Computed values

According to ωB97M-V//r2SCAN+rVV10, the reaction O-H* + RuCp2 → O-Ru(C5H5)* + CpH (RuCp2 = bis(cyclopentadienyl)ruthenium) at a full inhibitor layer of bis(dimethylamino)dimethylsilane (bound by SiMe2(NMe2)2 + H* → SiC4H12N* + C2H7N; 2.1 per nm²) on amorphous SiO2 with 4.1 OH per nm² (1.45 nm² cell) (remark: not checked against measurements; an unconfirmed saddle; one patch of a glass that a learned potential made; the slab has a lower form) has an ETS − E(separated reactants) of 1.78 eV, an ETS − EIS, with the adsorbed state as initial state (IS) of 2.60 eV and a shift of the transition-state energy by the inhibitor, inhibited less uninhibited surface, each at its best site of 0.98 eV.